TlYO2Cl2 [Pmmn] was studied in r2SCAN, where its atomic volume equals 20.2 Å^3/atom.